DFT results

crystal & space group & method & absorption of a small sphere in water (400 to 700 nm) [μm²/μm³] & absorption of a small sphere in water (700 to 1350 nm) [μm²/μm³] \\
\hline
tetragonal AlIn$_2$AuBa & I4mm & r²SCAN & 17 & 5.8 \\
tetragonal Ga$_2$La$_4$C & I4/mmm & r²SCAN & 17 & 3.8 \\
hexagonal ordered LaGa$_{1.5}$Al$_{1.5}$ & P$\bar{6}$m2 & r²SCAN & 13 & 3.4 \\
PdPtAgSb & F-43m & r²SCAN & 17 & 8.2 \\